{"formula": "TiVS₂", "case": "film, in (010) orientation,, ~12 Å thick, indexed on the ordered crystal's axes, outermost Ti replaced by Zr", "xc": "PBEsol", "mean distance to the nearest neighbour [Å]": 2.355, "height between the outermost atoms [Å]": 10.96, "distance from a replaced site to the nearest atom of the rest of the film [Å]": 2.392}